Calculated properties

According to LAK on r2SCAN geometries, a Ga atom (bonded to 4 O; 3.76 Å from the defect) at an O vacancy holding one H (charge -1; as H on metal; the missing O was bonded to 3 Ga; nearest metals Ga at 1.5 Å, Ga at 2.1 Å, Ga at 2.4 Å, Ga at 3.7 Å and Ga at 3.8 Å) in amorphous In-Ga-Zn-O (In:Ga:Zn = 1:4:1) (remark: such values missed their lab check; a learned potential made the glass; metals trap two of the electrons, and in HSE06 such forms are almost never as stable as charge +1) has a NQCC C_Q for Ga-71 of -19.4 MHz.
According to transition-state theory on RPBE-D3(0) on r2SCAN+rVV10 geometries, one N atom on free-standing graphene with one O_4V_2 centre (a divacancy whose 4 rim atoms are O) (remark: not checked against measurements; bonds of the sheet break open; rough, by a factor of ten or more; no tunnelling) has a log₁₀(k/s⁻¹) for through-sheet barrier crossing from the landing site at 25 °C of -15.4 and a log₁₀(k/s⁻¹) for through-sheet barrier crossing from the landing site at 400 °C of 0.6.
According to r2SCAN with HSE06 band edges, Ag on Mg's site in MgAl2O4 spinel (Fd-3m) (with the pure elements as reservoirs) (remark: not checked against measurements) has a defect formation enthalpy with the Fermi energy at midgap of 6.86 eV and a favoured charge state with the Fermi energy at the middle of the band gap of -1 e.
At the PBE0-D3(BJ)/SMD//B3LYP-D4 level, H3PO4(aq) cleavage of Si-O in Si(CH2OH)(OH)2-OSiH3, a model cluster for a low-k film or a monolayer of silane (associative pathway, 3 additional explicit waters, etchant concentration 1 mol/L) (remark: this method missed its lab check; the change with temperature is unreliable) shows a common logarithm of the transition-state theory (TST) rate per bond per second in 1 molar etchant at 80 °C of 2.2 and a common logarithm of the transition-state theory (TST) rate per bond per second in 1 molar etchant at 160 °C of 2.0.
At the RPBE//r2SCAN+rVV10 level, the reaction SiH3CH3(g) → SiH2CH3* + H* (dissociative adsorption) at two top atoms that face each other across a trough (bare Si and bare Si) on otherwise H-covered Si(110) (1.25 nm² cell) (remark: not checked against measurements) shows an energy of adsorption before reaction, with negative values for bound states of 0.22 eV and an E_rxn (product vs. separated reactants) of -1.79 eV.
According to r²SCAN, sodium replacing gallium in monoclinic Ga2O3 (at the Ga site with 6 O neighbors (average distance 2.00 Å), spin moment 2 μB in the +2 charge state and 1 μB in the +1 charge state) (remark: one charge would lose its carrier to a band; the host also self-traps holes; such energies were too low in their lab check) has an E_opt (vertical), hole photoionization to the valence band from charge +2 of 0.59 eV.
According to harmonic transition-state theory on RPBE//rev-vdW-DF2, the reaction Al(acac)I2* → Al(acac)I* + I* on Al-terminated NiAl(100) (acac: acetylacetonate) (remark: the barrier may be too low, as DFT didn't follow the whole path) has a log10 of the forward rate constant in s⁻¹ at 200 °C of 6.5, a log10 of the forward rate constant in s⁻¹ at 300 °C of 7.4, a log10 of the forward rate constant in s⁻¹ at 400 °C of 8.0, a log10 kb (s⁻¹ per site, unit coverages) at 300 °C of 4.9 and a log10 of the fraction of gas-phase collisions with the surface that lead to reaction at 300 °C of 0.0.
At the r²SCAN level, Sn at the Σ5(001) twist GB in fcc Ir (with 1.35 solute atoms per square nanometre) (remark: this method missed its lab check) shows a ΔE_seg of the lowest-energy segregation site vs. the most stable bulk Ir site (negative = favourable) of -0.86 eV.
At the r²SCAN level, F-doped α-Ga2O3 (space group R-3c), 1.04% F on the O sublattice, 6.5×10²⁰ cm⁻³ (periodic dopants in charge state q = 0, undoped lattice parameters from r2SCAN) (remark: the same calculation in HSE06 missed its lab check) shows a [m_opt(SOC) − m_opt(no SOC)]/m_opt(no SOC) for the rigid-band pristine host with the same number of electrons of 0.0 %.
At the r²SCAN level, an O vacancy close to the SiO2/Al0.25Ga0.75N interface for the two polar orientations of Al0.25Ga0.75N (3.0 Å into the amorphous SiO2 from interface 1, the metal face, (0001), of Al0.25Ga0.75N against SiO2, total charge 0, reaction: Si-Si + a free H atom → Si• + H-Si, or a bridge of H) (remark: one path at one site in one model; not checked against measurements) shows a forward activation energy of 0.16 eV, a back-reaction barrier, Eb,rev of 0.84 eV and a reaction energy of -0.69 eV.
According to LC-ωPBE-D3(BJ)/SMD//B3LYP-D4, the Si-O bond scission of the OSG cluster model Si(CH3)2(OH)-OSiH3 by aqueous HO2⁻ (the HO2⁻ O-O bond preserved) (associative pathway, 3 additional explicit waters, etchant concentration 1 mol/L) (remark: this method missed its lab check) has a G(reactant complex) − G(separated reactants) at 25 °C of -3.3 kJ mol⁻¹, a ΔG_TS1 relative to the sum of the isolated reactants (Si–O bond making, T = 25 °C) of 47.2 kJ mol⁻¹, a ΔGIM relative to the sum of the isolated reactants (adduct intermediate, T = 25 °C) of 40.2 kJ mol⁻¹, a Gibbs energy of the Si–O cleavage transition state (TS2) at 25 °C measured from the reactants at infinite separation of 61.1 kJ mol⁻¹ and a ΔG of the product complex vs. separated reactants (25 °C) of 13.5 kJ mol⁻¹.
According to PBEsol, interstitial N at the (101) twin boundary in MnP-type NiSi (one solute atom per 1.01 nm²) (remark: not checked against measurements; the fracture surfaces are metastable) has a Rice-Wang change in cleavage work per impurity atom (negative when embrittling), impurity at its minimum-energy site on either cleaved surface of -0.82 eV.